At the detailed balance with unit sticking on rev-vdW-DF2 level, CH3NH2 adsorbed on Si-terminated hexagonal MoSi2(10-11) (remark: this method missed its lab check on binding energies) shows a log10 of the desorption rate constant in s⁻¹ (200 °C) of 4.3, a log10 of the desorption rate constant in s⁻¹ (300 °C) of 6.5 and a log10 of the desorption rate constant in s⁻¹ (400 °C) of 8.0.

At the detailed balance with unit sticking on r²SCAN+rVV10//rev-vdW-DF2 level, C2H6(ads) on TiSi2(021) (C49 structure, Si termination, a < c < b) (remark: the same calculation in rev-vdW-DF2 missed its lab check on binding energies) shows a log10 of the desorption rate constant in s⁻¹ (200 °C) of 11.9, a log10 of the desorption rate constant in s⁻¹ (300 °C) of 12.1 and a log10 of the desorption rate constant in s⁻¹ (400 °C) of 12.2.

According to detailed balance with unit sticking on rev-vdW-DF2, BHF2 on Ir(211) (remark: this method missed its lab check on binding energies; some starts fell apart, so it may be short-lived) has a log10 of the desorption rate constant in s⁻¹ (200 °C) of 12.8, a log10 of the desorption rate constant in s⁻¹ (300 °C) of 13.0 and a log10 of the desorption rate constant in s⁻¹ (400 °C) of 13.1.

According to detailed balance with unit sticking on r²SCAN+rVV10//rev-vdW-DF2, adsorbed Al(CH3CH(CH3)O)I2 on γ-TiAl(110) with Al termination (remark: the same calculation in rev-vdW-DF2 missed its lab check on binding energies; some starts fell apart, so it may be short-lived; the slab's lower magnetic state isn't used) has a log10 of the desorption rate constant in s⁻¹ (200 °C) of -12.5, a log10 of the desorption rate constant in s⁻¹ (300 °C) of -7.1 and a log10 of the desorption rate constant in s⁻¹ (400 °C) of -3.3.

According to detailed balance with unit sticking on rev-vdW-DF2, SiH2F2 adspecies on the Si termination of Mo3Si(110) (remark: this method missed its lab check on binding energies) has a log10 of the desorption rate constant in s⁻¹ (200 °C) of 2.1, a log10 of the desorption rate constant in s⁻¹ (300 °C) of 4.7 and a log10 of the desorption rate constant in s⁻¹ (400 °C) of 6.5.

According to detailed balance with unit sticking on r²SCAN+rVV10//rev-vdW-DF2, Al(CH3)3 adsorbed on Al-terminated θ-CuAl2(001) (remark: the same calculation in rev-vdW-DF2 missed its lab check on binding energies) has a log10 of the desorption rate constant in s⁻¹ (200 °C) of 5.8, a log10 of the desorption rate constant in s⁻¹ (300 °C) of 7.7 and a log10 of the desorption rate constant in s⁻¹ (400 °C) of 9.1.

At the detailed balance with unit sticking on RPBE//rev-vdW-DF2 level, AlH2F on Al/Ni-terminated NiAl(110) (remark: the same calculation in rev-vdW-DF2 missed its lab check on binding energies) shows a log10 of the desorption rate constant in s⁻¹ (200 °C) of 2.8, a log10 of the desorption rate constant in s⁻¹ (300 °C) of 5.3 and a log10 of the desorption rate constant in s⁻¹ (400 °C) of 7.0.

At the detailed balance with unit sticking on rev-vdW-DF2 level, CH3Cl adsorbed on Si-terminated NbSi2(10-12) (remark: this method missed its lab check on binding energies) shows a log10 of the desorption rate constant in s⁻¹ (200 °C) of 11.5, a log10 of the desorption rate constant in s⁻¹ (300 °C) of 12.1 and a log10 of the desorption rate constant in s⁻¹ (400 °C) of 12.4.

According to detailed balance with unit sticking on optB88-vdW//rev-vdW-DF2, HBr adspecies on the Si termination of Mo5Si3(110) (remark: the same calculation in rev-vdW-DF2 missed its lab check on binding energies) has a log10 of the desorption rate constant in s⁻¹ (200 °C) of 10.8, a log10 of the desorption rate constant in s⁻¹ (300 °C) of 11.4 and a log10 of the desorption rate constant in s⁻¹ (400 °C) of 11.8.

At the detailed balance with unit sticking on r²SCAN+rVV10//rev-vdW-DF2 level, RuO4 on Ru(10-15) (remark: the same calculation in rev-vdW-DF2 missed its lab check on binding energies) shows a log10 of the desorption rate constant in s⁻¹ (200 °C) of -60.6, a log10 of the desorption rate constant in s⁻¹ (300 °C) of -47.0 and a log10 of the desorption rate constant in s⁻¹ (400 °C) of -37.5.

At the detailed balance with unit sticking on optB88-vdW//rev-vdW-DF2 level, cyclo-CH(CH2CH3)CH2CH2CH2CH2 adsorbed on Rh(111) (remark: the same calculation in rev-vdW-DF2 missed its lab check on binding energies) shows a log10 of the desorption rate constant in s⁻¹ (200 °C) of 6.1, a log10 of the desorption rate constant in s⁻¹ (300 °C) of 7.9 and a log10 of the desorption rate constant in s⁻¹ (400 °C) of 9.2.

At the detailed balance with unit sticking on rev-vdW-DF2 level, WOCl4(ads) on Si-terminated WSi2(112), tetragonal phase (remark: this method missed its lab check on binding energies; some starts fell apart, so it may be short-lived) shows a log10 of the desorption rate constant in s⁻¹ (200 °C) of -6.5, a log10 of the desorption rate constant in s⁻¹ (300 °C) of -2.4 and a log10 of the desorption rate constant in s⁻¹ (400 °C) of 0.5.

According to detailed balance with unit sticking on r²SCAN+rVV10//rev-vdW-DF2, C2H2 adsorbed on Si-terminated TaSi2(10-12) (remark: the same calculation in rev-vdW-DF2 missed its lab check on binding energies) has a log10 of the desorption rate constant in s⁻¹ (200 °C) of -12.3, a log10 of the desorption rate constant in s⁻¹ (300 °C) of -7.2 and a log10 of the desorption rate constant in s⁻¹ (400 °C) of -3.6.

At the detailed balance with unit sticking on rev-vdW-DF2 level, cyclo[C(CH2CH3)(SiCl3)CHCHCHCH] adsorbed on Ni/Si-terminated NiSi(010) (axes b < a < c) (remark: this method missed its lab check on binding energies) shows a log10 of the desorption rate constant in s⁻¹ (200 °C) of -2.3, a log10 of the desorption rate constant in s⁻¹ (300 °C) of 1.6 and a log10 of the desorption rate constant in s⁻¹ (400 °C) of 4.3.

At the detailed balance with unit sticking on rev-vdW-DF2 level, AlH2Cl adsorbed on Al/Rh-terminated RhAl(110) (remark: this method missed its lab check on binding energies) shows a log10 of the desorption rate constant in s⁻¹ (200 °C) of -16.9, a log10 of the desorption rate constant in s⁻¹ (300 °C) of -11.2 and a log10 of the desorption rate constant in s⁻¹ (400 °C) of -7.2.

At the detailed balance with unit sticking on optB88-vdW//rev-vdW-DF2 level, HiPr-amd adsorbed on Co(0001) (HiPr-amd: N,N'-diisopropylacetamidine) (remark: the same calculation in rev-vdW-DF2 missed its lab check on binding energies) shows a log10 of the desorption rate constant in s⁻¹ (200 °C) of 4.3, a log10 of the desorption rate constant in s⁻¹ (300 °C) of 7.1 and a log10 of the desorption rate constant in s⁻¹ (400 °C) of 9.1.

According to detailed balance with unit sticking on rev-vdW-DF2, Mo(C6H6)2 adsorbed on Mo(111) (remark: this method missed its lab check on binding energies) has a log10 of the desorption rate constant in s⁻¹ (200 °C) of 0.9, a log10 of the desorption rate constant in s⁻¹ (300 °C) of 3.6 and a log10 of the desorption rate constant in s⁻¹ (400 °C) of 5.4.

According to detailed balance with unit sticking on rev-vdW-DF2, SiCl2 adsorbed on Ni-terminated δ-Ni2Si(100) (axes b < a < c) (remark: this method missed its lab check on binding energies) has a log10 of the desorption rate constant in s⁻¹ (200 °C) of -10.8, a log10 of the desorption rate constant in s⁻¹ (300 °C) of -5.9 and a log10 of the desorption rate constant in s⁻¹ (400 °C) of -2.6.

According to detailed balance with unit sticking on rev-vdW-DF2, CH3CHO* on mixed Ru/Si-terminated RuSi(110) (CsCl structure) (remark: this method missed its lab check on binding energies) has a log10 of the desorption rate constant in s⁻¹ (200 °C) of 10.7, a log10 of the desorption rate constant in s⁻¹ (300 °C) of 11.9 and a log10 of the desorption rate constant in s⁻¹ (400 °C) of 12.8.

According to detailed balance with unit sticking on rev-vdW-DF2, CH4 on the Si-terminated PtSi(011) surface (axes b < a < c) (remark: this method missed its lab check on binding energies) has a log10 of the desorption rate constant in s⁻¹ (200 °C) of 11.6, a log10 of the desorption rate constant in s⁻¹ (300 °C) of 11.6 and a log10 of the desorption rate constant in s⁻¹ (400 °C) of 11.6.

At the detailed balance with unit sticking on optB88-vdW//rev-vdW-DF2 level, AlH2Cl on Al/Ir-terminated IrAl(110) (remark: the same calculation in rev-vdW-DF2 missed its lab check on binding energies; a bond is so stretched that an adsorbate may be little more than its pieces) shows a log10 of the desorption rate constant in s⁻¹ (200 °C) of -18.8, a log10 of the desorption rate constant in s⁻¹ (300 °C) of -12.7 and a log10 of the desorption rate constant in s⁻¹ (400 °C) of -8.4.

According to detailed balance with unit sticking on RPBE//rev-vdW-DF2, Al(Me-amd)I2 adsorption on the Al/Co-terminated (110) surface of CoAl (Me-amd: N,N'-dimethylacetamidinate) (remark: the same calculation in rev-vdW-DF2 missed its lab check on binding energies; an adsorbate has partly split) has a log10 of the desorption rate constant in s⁻¹ (200 °C) of 0.7, a log10 of the desorption rate constant in s⁻¹ (300 °C) of 3.8 and a log10 of the desorption rate constant in s⁻¹ (400 °C) of 5.9.

At the detailed balance with unit sticking on RPBE//rev-vdW-DF2 level, AlH(CH3)2 on Al/Sc-terminated Al3Sc(111) (remark: the same calculation in rev-vdW-DF2 missed its lab check on binding energies; some starts fell apart, so it may be short-lived) shows a log10 of the desorption rate constant in s⁻¹ (200 °C) of 8.6, a log10 of the desorption rate constant in s⁻¹ (300 °C) of 10.1 and a log10 of the desorption rate constant in s⁻¹ (400 °C) of 11.1.

At the detailed balance with unit sticking on r²SCAN+rVV10//rev-vdW-DF2 level, SiClF3 adsorbed on Si-terminated CoSi2(111) (remark: the same calculation in rev-vdW-DF2 missed its lab check on binding energies) shows a log10 of the desorption rate constant in s⁻¹ (200 °C) of 13.1, a log10 of the desorption rate constant in s⁻¹ (300 °C) of 13.4 and a log10 of the desorption rate constant in s⁻¹ (400 °C) of 13.7.